r²SCAN+D3(BJ) predicts that C$_{12}$Cl$_8$N$_4$Se$_2$ (C2/m) has a mean distance between the Se site and its first-shell neighbors of 1.898 Å.

TM gives Ni5Co2SiGe3 (P3m1) (+5.4% shear strain between [1-100] and [11-20]) an electronic DOS in a window of about ±0.4 eV centered on the Fermi energy of 0.676 states/eV per atom.